transition-state theory on rev-vdW-DF2//r²SCAN+rVV10 predicts that the etch step (*O)3Si(CF3) + HCl(g) → (*O)3SiCl + CHF3(g) (HCl replacing CF3) on low-cristobalite SiO₂(101) carrying 4.9 single silanol (≡Si–OH) sites per nm² (computational cell spanning 1.63 nm² in the surface plane) (remark: r2SCAN+rVV10 missed its lab check on barriers) has a log10 of the rate constant of crossing the barrier in s⁻¹ (from the adsorbed state, 25 °C) of -31.2, a log10 of the rate constant of crossing the barrier in s⁻¹ (from the adsorbed state, 250 °C) of -12.5 and a log10 of the rate constant of crossing the barrier in s⁻¹ (from the adsorbed state, 600 °C) of -2.5.